Simulation summary

orthorhombic Hf1 O6 Sn2 Ti1 [Amm2, no. 38], on the lattice of Pb2HfTiO6; r2SCAN (remark: doubtful); CBM effective mass: 1.13 m_0
monoclinic rubidium hydroxide (RbOH) [P2₁/m, no. 11]; r2SCAN; CBM effective mass: 0.44 m_0